Calculated properties

crystal & space group & theory & calculated minimum direct band gap [eV] & calculated Eg (with SOC) [eV] & calculated Eg^dir (with SOC) [eV] \\
\hline
Sr2AuBi & Fm-3m & HSE06 hybrid DFT & 0.67 & 0.39 & 0.39 \\